Formula  System  Functional  Remark  Result
pristine Ru(0001)  reaction Ru(chd)(CO)3 → C9H7O3Ru* + H* (by C-H scission; Ru(chd)(CO)3 = tricarbonyl(1,3-cyclohexadiene)ruthenium) at a full inhibitor layer of (dimethylamino)trimethylsilane (bound by SiMe3(NMe2) → SiC5H14N* + ½ H2; 1.9 per nm²), 1.57 nm² supercell  optB88-vdW//r²SCAN+rVV10  not checked against measurements; the inhibitors move aside, over an unknown barrier; the top may be a constrained point on the way into the layer  energy of the transition state with respect to the separated reactants 0.42 eV; increase in TS energy caused by the inhibitor, relative to the uninhibited surface, each at its best site 2.56 eV
pristine W(110)  reaction HfI4 → HfI3* + I* at a full inhibitor layer of pyridine (bound by pyridine → C5H4N* + ½ H2; 4.7 per nm²), 1.48 nm² supercell  optB88-vdW//r²SCAN+rVV10  not checked against measurements; from a constrained structure, not a true saddle; the inhibitors move aside, over an unknown barrier  energy of the transition state with respect to the separated reactants 0.12 eV; E<sub>a</sub> from the adsorbed state 0.74 eV; increase in TS energy caused by the inhibitor, relative to the uninhibited surface, each at its best site 4.59 eV
Si(100)-(2×1) surface with every surface dimer terminated by one Br per atom  etch step (*Si)2SiBr2 + Br(g) → (*Si)SiBr3 + *Si• (Br• breaking the Si-Si back bond; once the site has reacted with 1 Br2), 1.18 nm² surface cell  r²SCAN+rVV10  this method missed its lab check on barriers; a barrierless path may exist; a lower path may exist; includes the strain of a crowded layer; one ligand starts as a bridge to another atom; other bonds change too; semilocal DFT tends to lower or remove radicals' barriers; the saddle covers only part of the step; without the halogen atom's spin-orbit coupling  E<sub>TS</sub> − E<sub>separated</sub> reactants 0.16 eV
a-Si<sub>3</sub>N<sub>4</sub> with 4.3 NH<sub>2</sub>/nm² and 4.3 NH/nm²  reaction N-H* + Ru(EtCp)(dmpd) → N-Ru(dmpd)* + EtCpH (Ru(EtCp)(dmpd) = (2,4-dimethylpentadienyl)(ethylcyclopentadienyl)ruthenium) at a full inhibitor layer of acetylacetone (enol) (bound by Hacac + NH2* → C5H7O2* + NH3; 3.4 per nm²), 1.16 nm² supercell  HSE06-D3(BJ)//r²SCAN+rVV10  not checked against measurements; from a constrained structure, not a true saddle; its edge-sharing tetrahedra may be unusually reactive; one patch of a glass that a learned potential made; the slab has a lower form  energy of the transition state with respect to the separated reactants 9.28 eV; E<sub>a</sub> from the adsorbed state 10.03 eV; increase in TS energy caused by the inhibitor, relative to the uninhibited surface, each at its best site 8.09 eV
bare C54-TiSi2(001)  reaction MoCl5 → MoCl4* + Cl* at a full inhibitor layer of acetic acid (bound by AcOH → C2H3O2* + H*; 3.2 per nm²), less one molecule per cell,, 1.57 nm² cell  optB88-vdW//r²SCAN+rVV10  not checked against measurements; the slab has a lower form  energy of the transition state with respect to the separated reactants -4.13 eV; increase in TS energy caused by the inhibitor, relative to the uninhibited surface, each at its best site 2.67 eV; E(adsorbed products) − E(separated reactants) -4.73 eV
pristine Mo(110)  reaction [C6H5N]H* + MoCl5 → [C6H5N]MoCl4* + HCl at a full inhibitor layer of aniline (bound by aniline → C6H6N* + ½ H2; 2.6 per nm²), 1.54 nm² supercell  rev-vdW-DF2//r²SCAN+rVV10  not checked against measurements  energy of the transition state with respect to the separated reactants -0.34 eV; E(adsorbed products) − E(separated reactants) -1.11 eV; E(separated products) − E(separated reactants) -0.54 eV
amorphous HfO2 with 6.7 OH per nm²  reaction O-[C4H12NSi]* + Hf(NMe2)4 → O-Hf(NMe2)3* + [C4H12NSi]NMe2 (Hf(NMe2)4 = tetrakis(dimethylamido)hafnium) at a full inhibitor layer of bis(dimethylamino)dimethylsilane (bound by SiMe2(NMe2)2 + H* → SiC4H12N* + C2H7N; 1.7 per nm²), 1.19 nm² cell  rev-vdW-DF2//r²SCAN+rVV10  not checked against measurements; a higher saddle may lie on the way; an unconfirmed saddle; one patch of a glass that a learned potential made; other bonds change too  energy of the transition state with respect to the separated reactants 1.04 eV; E<sub>a</sub> from the adsorbed state 1.78 eV
amorphous SiO<sub>2</sub> surface bearing 4.1 OH groups per nm²  reaction O-H* + WCl5 → O-WCl4* + HCl at a full inhibitor layer of acetic acid (bound by AcOH + OH* → C2H3O2* + H2O; 3.4 per nm²), 1.45 nm² supercell  r²SCAN+rVV10  not checked against measurements; one patch of a glass that a learned potential made; the slab has a lower form  energy of the transition state with respect to the separated reactants 1.34 eV; E<sub>a</sub> from the adsorbed state 2.64 eV; increase in TS energy caused by the inhibitor, relative to the uninhibited surface, each at its best site 1.89 eV; E(adsorbed products) − E(separated reactants) 1.06 eV; E(separated products) − E(separated reactants) -0.20 eV
amorphous Al2O3 with 7.2 OH per nm²  reaction InCp → In* + C5H5* (InCp = (cyclopentadienyl)indium), 1.11 nm² cell  HSE06-D3(BJ)//r²SCAN+rVV10  r2SCAN+rVV10 missed its lab check on barriers; a higher saddle may lie on the way; one patch of a glass that a learned potential made; other bonds change too; the slab has a lower form  energy of the transition state with respect to the separated reactants -0.18 eV
Cu<sub>2</sub>O(100) surface bearing 5.6 bridging OH groups per nm², representing the native oxide of copper  reaction HfCl4 → HfCl3* + Cl* at a full inhibitor layer of ethanol (bound by EtOH + OH* → C2H5O* + H2O; 5.6 per nm²), less one molecule per cell,, 1.43 nm² supercell  r²SCAN+rVV10  not checked against measurements; a higher saddle may lie on the way  energy of the transition state with respect to the separated reactants -0.91 eV; E<sub>a</sub> from the adsorbed state 0.10 eV; increase in TS energy caused by the inhibitor, relative to the uninhibited surface, each at its best site 0.32 eV
organosilicate glass (SiCOH) with one methyl group to each Si (modelled as Si22C22O33H66)  reaction Si-CH3 + HCl → Si-Cl + CH4 of one molecule with one Si-CH3 bond, lowest found in a search over such bonds  r²SCAN+rVV10  barely checked against measurements; the glass is a bond-switching model; probably about 0.2 eV too low, to judge by coupled cluster on molecules  E<sub>TS</sub> (vs. free gas + empty glass) 1.15 eV
La<sub>2</sub>Si<sub>2</sub>O<sub>7</sub> in the amorphous state  reaction La-O + H2O → La-OH + H-O of one molecule with one La-O bond, one bond chosen for a low-lying TS, d(La–O) = 2.16 Å, ∠La–O–La = 127° and 138° from this bond, 6 O on the attacked La, 3 La on the leaving O  r²SCAN on r²SCAN+rVV10 geometries  barely checked against measurements; a learned potential made the glass; probably about 0.2 eV too low, to judge by coupled cluster on molecules; the search is unsure in glasses with a metal; the attacked bond doesn't fully break; a higher saddle may lie on the way  E<sub>TS</sub> (vs. free gas + empty glass) -0.49 eV
amorphous TiO2 with 4.1 OH per nm²  reaction Ru(tmm)(CO)3 → Ru(tmm)(CO)2* + CO (Ru(tmm)(CO)3 = tricarbonyl(trimethylenemethane)ruthenium) at a full inhibitor layer of (dimethylamino)trimethylsilane (bound by SiMe3(NMe2) + H* → SiC3H9* + C2H7N; 3.4 per nm²), less one molecule per cell,, 1.46 nm² cell  rev-vdW-DF2//r²SCAN+rVV10  not checked against measurements; one patch of a glass that a learned potential made  energy of the transition state with respect to the separated reactants 1.27 eV; E<sub>a</sub> from the adsorbed state 1.79 eV; increase in TS energy caused by the inhibitor, relative to the uninhibited surface, each at its best site 0.21 eV; E(adsorbed products) − E(separated reactants) 0.83 eV; E(separated products) − E(separated reactants) 0.98 eV
bare TiN(100) surface  reaction RuCp2 → C10H9Ru* + H* (by C-H scission, on the surface's metal atoms; RuCp2 = bis(cyclopentadienyl)ruthenium) at a full inhibitor layer of butanethiol (bound by BuSH → C4H9S* + ½ H2; 5.6 per nm²), 1.78 nm² supercell  optB88-vdW//r²SCAN+rVV10  not checked against measurements; from a constrained structure, not a true saddle; the inhibitors move aside, over an unknown barrier; the reference layer relaxed to a lower form  energy of the transition state with respect to the separated reactants 5.42 eV; E<sub>a</sub> from the adsorbed state 5.99 eV; increase in TS energy caused by the inhibitor, relative to the uninhibited surface, each at its best site 4.74 eV
pristine Cu(111)  reaction SiH2I2 → SiHI2* + H* at a full inhibitor layer of butanethiol (bound by BuSH → C4H9S* + ½ H2; 6.1 per nm²), 1.48 nm² supercell  rev-vdW-DF2//r²SCAN+rVV10  not checked against measurements; a higher saddle may lie on the way; an unconfirmed saddle; other bonds change too; the inhibitors move aside, over an unknown barrier  energy of the transition state with respect to the separated reactants 2.23 eV; E<sub>a</sub> from the adsorbed state 2.52 eV; increase in TS energy caused by the inhibitor, relative to the uninhibited surface, each at its best site 3.00 eV
amorphous hydrogenated silicon carbonitride (a-SiCN:H) containing 21 at.% hydrogen (Si<sub>46</sub>N<sub>32</sub>C<sub>26</sub>H<sub>28</sub> model)  reaction Si-C + H2O → Si-OH + H-C of one molecule with one Si-C bond, one bond chosen as representative, 1.9 Å long, coordination 2 N + 2 C at the attacked Si and 2 H + 2 Si at the leaving C, angles to the bond at that C 107°, 110°, 112°  r²SCAN+rVV10  barely checked against measurements; the glass is a bond-switching model; this glass's gap and easiest reactions may be those of defects; probably about 0.2 eV too low, to judge by coupled cluster on molecules  E<sub>TS</sub> (vs. free gas + empty glass) 2.33 eV
pristine Co(0001)  reaction [C2H5O]* + HfCl4 → Cl* + [C2H5O]HfCl3 at a full inhibitor layer of ethanol (bound by EtOH → C2H5O* + ½ H2; 5.4 per nm²), 1.47 nm² supercell  r²SCAN+rVV10  not checked against measurements; a lower path may exist; the top may be a constrained point on the way into the layer  energy of the transition state with respect to the separated reactants 0.46 eV
LaAlO<sub>3</sub> in the amorphous state  reaction La-O + H2O → La-OH + H-O of one molecule with one La-O bond, one representative site: d(La–O) = 2.5 Å, attacked La neighbors 8 O, leaving O neighbors 1 Al + 3 La, ∠La–O–X = 92°, 98°, 104° from this bond  PBE0-D3(BJ) on r²SCAN+rVV10 geometries  barely checked against measurements; a learned potential made the glass; other bonds change too; probably about 0.2 eV too low, to judge by coupled cluster on molecules; the search is unsure in glasses with a metal; the attacked bond doesn't fully break; a higher saddle may lie on the way  E<sub>TS</sub> (vs. free gas + empty glass) 0.41 eV
amorphous Ta<sub>2</sub>O<sub>5</sub> surface bearing 4.7 OH groups per nm²  reaction O-H* + Ru(tmm)(CO)3 → O-Ru(CO)3(tmm·H)* (Ru(tmm)(CO)3 = tricarbonyl(trimethylenemethane)ruthenium) at a full inhibitor layer of (dimethylamino)trimethylsilane (bound by SiMe3(NMe2) + H* → SiC3H9* + C2H7N; 3.9 per nm²), less one molecule per cell,, 1.27 nm² supercell  rev-vdW-DF2//r²SCAN+rVV10  not checked against measurements; one patch of a glass that a learned potential made; the slab has a lower form  energy of the transition state with respect to the separated reactants 1.52 eV; E<sub>a</sub> from the adsorbed state 1.99 eV; increase in TS energy caused by the inhibitor, relative to the uninhibited surface, each at its best site 1.19 eV; E(adsorbed products) − E(separated reactants) 0.72 eV
Si<sub>27</sub>C<sub>18</sub>O<sub>45</sub>H<sub>54</sub> supercell representing low-k OSG (SiCOH) with 2 terminal methyls per 3 Si  reaction Si-CH3 + NH3 → Si-NH2 + CH4 of one molecule with one Si-CH3 bond, one bond chosen as representative, 1.83 Å long, coordination 3 O + 1 C at the attacked Si and 3 H + 1 Si at the leaving C, angles to the bond at that C 108°, 111°, 113°  r²SCAN on r²SCAN+rVV10 geometries  barely checked against measurements; the glass is a bond-switching model; probably about 0.2 eV too low, to judge by coupled cluster on molecules  E<sub>TS</sub> (vs. free gas + empty glass) 2.47 eV; transition-state energy above the molecule's lowest state beside the bond 2.55 eV
wz-CoO(0001) with 5.7 bridging OH nm⁻², as a model of the native oxide on cobalt  reaction Ru(tmm)(CO)3 → Ru(tmm)(CO)2* + CO (Ru(tmm)(CO)3 = tricarbonyl(trimethylenemethane)ruthenium) at a full inhibitor layer of acetic acid (bound by AcOH + OH* → C2H3O2* + H2O; 5.7 per nm²), 1.40 nm² supercell  optB88-vdW//r²SCAN+rVV10  not checked against measurements; from a constrained structure, not a true saddle; this method nearly closes the oxide's gap  energy of the transition state with respect to the separated reactants 4.72 eV; E<sub>a</sub> from the adsorbed state 5.28 eV; increase in TS energy caused by the inhibitor, relative to the uninhibited surface, each at its best site 4.09 eV